Calculations on an O atom (bonded to 3 In and 1 Zn; 3.25 Å from the defect) at interstitial H (charge -1; as a hydroxyl; nearest metals Zn at 2.3 Å, Zn at 2.4 Å, Zn at 2.7 Å, In at 2.7 Å and In at 3.0 Å) in amorphous oxide of In and Zn in the atomic ratio 2:1 with r2SCAN meta-GGA (remark: not checked against measurements; a learned potential made the glass; it may ionize in a larger cell; metals trap two of the electrons, and in HSE06 such forms are almost never as stable as charge +1; without the cell's charged background, about 0.2 eV higher per unit of positive charge; with the core hole its sign may differ) yield an initial-state O 1s core-level binding energy shift relative to the O average in the defect-free film of 0.42 eV and an O 1s binding energy shift in the initial-state approximation, relative to the same atom without the defect of -0.03 eV.
Calculations on an O atom (bonded to 3 In and 1 Zn; 3.18 Å from the defect) at an O vacancy with one H 2.1 Å away (charge -1; as H on metal; the missing O was bonded to 2 Ga and 1 Zn; the metals nearest to the vacant site are Ga at 1.6 Å, Zn at 1.9 Å, Ga at 1.9 Å, Ga at 2.7 Å and Zn at 3.4 Å) in amorphous In-Ga-Zn oxide (In:Ga:Zn = 2:1:1) with r2SCAN meta-GGA (remark: not checked against measurements; a learned potential made the glass; it may ionize in a larger cell; metals trap two of the electrons, and in HSE06 such forms are almost never as stable as charge +1; without the cell's charged background, about 0.2 eV higher per unit of positive charge; with the core hole its sign may differ) yield an initial-state O 1s core-level binding energy shift relative to the O average in the defect-free film of 0.14 eV and an O 1s binding energy shift in the initial-state approximation, relative to the same atom without the defect of 0.12 eV.
Calculations on an O atom (bonded to 1 In and 2 Ga; 2.77 Å from the defect) at an O vacancy (charge +2; the missing O was bonded to 1 In and 2 Ga; nearest metals Ga at 2.4 Å, In at 2.5 Å, Ga at 2.5 Å, Zn at 2.9 Å and Zn at 3.3 Å) in amorphous In-Ga-Zn oxide (In:Ga:Zn = 1:3:2) with r2SCAN meta-GGA (remark: not checked against measurements; a learned potential made the glass; without the cell's charged background, about 0.2 eV higher per unit of positive charge; with the core hole its sign may differ) yield an initial-state O 1s core-level binding energy shift relative to the O average in the defect-free film of 0.05 eV and an O 1s binding energy shift in the initial-state approximation, relative to the same atom without the defect of 0.23 eV.
With r2SCAN meta-GGA, we obtain for an O atom (bonded to 2 Ga and 1 Zn; 3.19 Å from the defect) at interstitial H (charge +1; as a hydroxyl; nearest metals Zn at 2.3 Å, Ga at 2.6 Å, Ga at 2.6 Å, Zn at 2.6 Å and Zn at 2.7 Å) in amorphous oxide of Ga and Zn in the atomic ratio 1:1 (remark: not checked against measurements; a learned potential made the glass; without the cell's charged background, about 0.2 eV higher per unit of positive charge; with the core hole its sign may differ) an initial-state O 1s core-level binding energy shift relative to the O average in the defect-free film of 0.03 eV and an O 1s binding energy shift in the initial-state approximation, relative to the same atom without the defect of 0.11 eV.
Calculations on an O vacancy holding one H (charge -1; with two electrons trapped on metals) in InGaZnO4 (amorphous) with r2SCAN meta-GGA (remark: not checked against measurements; a learned potential made the glass; without the cell's charged background, about 0.2 eV higher per unit of positive charge; with the core hole its sign may differ; most sites may ionize in a larger cell; some sites aren't minima in HSE06; some sites include a lasting rearrangement of the glass; most sites are probably less stable than at charge +1) yield an average over 66 defect sites of the mean initial-state O 1s core-level binding-energy shift of O atoms within 4 Å of the defect, relative to the same atoms without the defect of -0.06 eV, an initial-state chemical shift of the O 1s binding energy (average for neighbouring O atoms up to 4 Å from the defect, relative to their own defect-free values, lower end of the range over 66 sites) of -0.29 eV and an initial-state O 1s binding energy shift (averaged over O atoms within 4 Å of the defect, relative to the same atoms in the defect-free structure, maximum of 66 sites) of 0.15 eV.
Calculations on an O atom (bonded to 3 In and 1 Ga; 3.07 Å from the defect) at interstitial H (charge -1; as H on metal; nearest metals Ga at 1.8 Å, In at 1.9 Å, Ga at 2.5 Å, Ga at 2.9 Å and Ga at 3.1 Å) in amorphous oxide of In and Ga in the atomic ratio 2:1 with r2SCAN meta-GGA (remark: not checked against measurements; a learned potential made the glass; usually not the lowest form at this charge; without the cell's charged background, about 0.2 eV higher per unit of positive charge; with the core hole its sign may differ) yield an initial-state O 1s core-level binding energy shift relative to the O average in the defect-free film of 0.37 eV and an O 1s binding energy shift in the initial-state approximation, relative to the same atom without the defect of 0.13 eV.
With r2SCAN meta-GGA, we obtain for an O atom (bonded to 4 Zn; 2.55 Å from the defect) at an O vacancy (charge +2; the missing O was bonded to 1 In and 3 Zn; nearest metals Zn at 1.9 Å, Zn at 2.3 Å, In at 2.3 Å, Zn at 2.6 Å and Zn at 2.9 Å) in amorphous oxide of In and Zn in the atomic ratio 1:2 (remark: not checked against measurements; a learned potential made the glass; without the cell's charged background, about 0.2 eV higher per unit of positive charge; with the core hole its sign may differ) an initial-state O 1s core-level binding energy shift relative to the O average in the defect-free film of -0.02 eV and an O 1s binding energy shift in the initial-state approximation, relative to the same atom without the defect of 0.14 eV.
With r2SCAN meta-GGA, we obtain for an O atom (bonded to 1 In and 2 Ga; 3.68 Å from the defect) at an O vacancy (charge 0; the missing O was bonded to 1 In and 2 Ga; nearest metals In at 1.7 Å, Ga at 1.8 Å, Ga at 2.6 Å, Ga at 3.1 Å and In at 3.8 Å) in a-In–Ga–Zn–O with cation ratio In:Ga:Zn = 3:2:1 (remark: not checked against measurements; a learned potential made the glass; with the core hole its sign may differ) an initial-state O 1s core-level binding energy shift relative to the O average in the defect-free film of -0.16 eV and an O 1s binding energy shift in the initial-state approximation, relative to the same atom without the defect of 0.38 eV.
With r2SCAN meta-GGA, we obtain for an O atom (bonded to 1 Ga and 3 Zn; 3.14 Å from the defect) at an O vacancy (charge 0; the missing O was bonded to 4 Zn; nearest metals Zn at 1.6 Å, Zn at 1.7 Å, Zn at 1.9 Å, Zn at 2.4 Å and Zn at 3.1 Å) in amorphous oxide of Ga and Zn in the atomic ratio 1:5 (remark: not checked against measurements; a learned potential made the glass; with the core hole its sign may differ) an initial-state O 1s core-level binding energy shift relative to the O average in the defect-free film of -0.34 eV and an O 1s binding energy shift in the initial-state approximation, relative to the same atom without the defect of -0.30 eV.
Calculations on an O atom (bonded to 3 Ga; 3.91 Å from the defect) at an O vacancy (charge +2; the missing O was bonded to 1 In and 2 Ga; nearest metals In at 1.8 Å, Ga at 2.2 Å, Ga at 2.5 Å, In at 3.2 Å and Ga at 3.5 Å) in amorphous In-Ga-Zn oxide (In:Ga:Zn = 1:4:1) with r2SCAN meta-GGA (remark: not checked against measurements; a learned potential made the glass; includes a lasting rearrangement of the glass; without the cell's charged background, about 0.2 eV higher per unit of positive charge; with the core hole its sign may differ) yield an initial-state O 1s core-level binding energy shift relative to the O average in the defect-free film of -0.12 eV and an O 1s binding energy shift in the initial-state approximation, relative to the same atom without the defect of 0.27 eV.
Calculations on an O atom (bonded to 2 In and 1 Ga; to 3 In and 1 Ga without the defect; 2.95 Å from the defect) at interstitial H (charge +1; as a hydroxyl; nearest metals Ga at 2.4 Å, Ga at 2.5 Å, In at 2.7 Å, Ga at 2.9 Å and Ga at 3.0 Å) in a-In–Ga–Zn–O with cation ratio In:Ga:Zn = 2:3:1 with r2SCAN meta-GGA (remark: not checked against measurements; a learned potential made the glass; without the cell's charged background, about 0.2 eV higher per unit of positive charge; with the core hole its sign may differ) yield an initial-state O 1s core-level binding energy shift relative to the O average in the defect-free film of 0.06 eV and an O 1s binding energy shift in the initial-state approximation, relative to the same atom without the defect of 0.12 eV.
Calculations on an O atom (bonded to 4 In; 2.98 Å from the defect) at an O vacancy with one H 2.3 Å away (charge -1; as H on metal; the missing O was bonded to 3 In; the metals nearest to the vacant site are In at 1.5 Å, In at 1.9 Å, In at 2.3 Å, In at 3.1 Å and In at 3.5 Å) in a-In–Ga–Zn–O with cation ratio In:Ga:Zn = 10:1:1 with r2SCAN meta-GGA (remark: not checked against measurements; a learned potential made the glass; it may ionize in a larger cell; metals trap two of the electrons, and in HSE06 such forms are almost never as stable as charge +1; without the cell's charged background, about 0.2 eV higher per unit of positive charge; with the core hole its sign may differ) yield an initial-state O 1s core-level binding energy shift relative to the O average in the defect-free film of 0.16 eV and an O 1s binding energy shift in the initial-state approximation, relative to the same atom without the defect of 0.10 eV.
With r2SCAN meta-GGA, we obtain for an O atom (neighbours Ga at 2.00 Å (which has 6 O), In at 2.14 Å (6 O), In at 2.19 Å (6 O), In at 2.25 Å (5 O)) in a-In–Ga–Zn–O with cation ratio In:Ga:Zn = 5:1:3 (quenched sample no. 6, free of defects) (remark: not checked against measurements; a learned potential made the glass) an initial-state O 1s core-level binding energy shift relative to the O average in the defect-free film of 0.03 eV.
With r2SCAN meta-GGA, we obtain for an O atom (bonded to 3 Ga; 3.92 Å from the defect) at interstitial H (charge +1; as a hydroxyl; nearest metals Ga at 2.4 Å, Ga at 2.4 Å, Ga at 2.8 Å, Ga at 3.0 Å and Ga at 3.1 Å) in amorphous oxide of Ga and Zn in the atomic ratio 5:1 (remark: not checked against measurements; a learned potential made the glass; without the cell's charged background, about 0.2 eV higher per unit of positive charge; with the core hole its sign may differ) an initial-state O 1s core-level binding energy shift relative to the O average in the defect-free film of 0.12 eV and an O 1s binding energy shift in the initial-state approximation, relative to the same atom without the defect of 0.08 eV.
Calculations on an O atom (bonded to 3 Ga; 3.90 Å from the defect) at interstitial H (charge +1; as a hydroxyl; nearest metals Ga at 2.5 Å, Ga at 2.6 Å, In at 2.7 Å, Ga at 3.2 Å and Ga at 3.4 Å) in amorphous In-Ga oxide (In:Ga = 1:5) with r2SCAN meta-GGA (remark: not checked against measurements; a learned potential made the glass; includes a lasting rearrangement of the glass; without the cell's charged background, about 0.2 eV higher per unit of positive charge; with the core hole its sign may differ) yield an initial-state O 1s core-level binding energy shift relative to the O average in the defect-free film of -0.53 eV and an O 1s binding energy shift in the initial-state approximation, relative to the same atom without the defect of 0.01 eV.
With r2SCAN meta-GGA, we obtain for an O atom (bonded to 2 Ga and 1 Zn; 2.91 Å from the defect) at an O vacancy holding one H (charge -1; as H on metal; the missing O was bonded to 2 Ga and 2 Zn; nearest metals Ga at 1.8 Å, Zn at 2.1 Å, Zn at 2.1 Å, Ga at 2.4 Å and Ga at 3.3 Å) in amorphous Ga-Zn oxide (Ga:Zn = 2:1) (remark: not checked against measurements; a learned potential made the glass; metals trap two of the electrons; includes a lasting rearrangement of the glass; without the cell's charged background, about 0.2 eV higher per unit of positive charge; with the core hole its sign may differ) an initial-state O 1s core-level binding energy shift relative to the O average in the defect-free film of -0.22 eV and an O 1s binding energy shift in the initial-state approximation, relative to the same atom without the defect of -0.30 eV.